[revPBE+D3(BJ)] Ge3SiO8 in Cmmm, neutral Si-on-Ge antisite (site 1 of 2), 24-atom cell, from the pure elements (remark: doubtful: it includes the strain energy of another functional's geometry): formation energy = -3.00 eV
[PBE+D3] Zn2SSe in P3m1: theoretical widest gap near the Fermi level = 1.806 eV, theoretical gap between filled and empty levels = 1.806 eV